ωB97M-V//ωB97X-D3(BJ) run on the reactant complex of the gas-phase protolysis Al(C2H5)(OH)2 + H2O → Al(OH)3 + C2H6, singlet (remark: not checked against measurements) finished: enthalpy at 298 K relative to the separated reactants = -79.0 kJ/mol
ωB97M-V//ωB97X-D3(BJ) run on pre-reaction complex of the gas-phase protolysis In(CH3)3 + CH3CH2OH → In(CH3CH2O)(CH3)2 + CH4, calculated as a singlet (remark: not checked against measurements) finished: enthalpy at 298 K relative to the separated reactants = -50.9 kJ/mol
ωB97M-V//ωB97X-D3(BJ) run on pre-abstraction complex for Ta(CH3)3Cl2 + CF3 → Ta(CH2)(CH3)2Cl2 + CHF3 (gas phase), spin multiplicity 2 (remark: not checked against measurements) finished: enthalpy at 298 K relative to the separated reactants = -7.3 kJ/mol
PBE0-D3(BJ)//ωB97X-D3(BJ) run on an intermediate of the gas-phase protolysis W(NH2)2Cl4 + NH3 → W(NH2)3Cl3 + HCl, singlet, whose only reacting bonds are the old H-N and the new W-N (remark: not checked against measurements) finished: enthalpy at 298 K relative to the separated reactants = -31.8 kJ/mol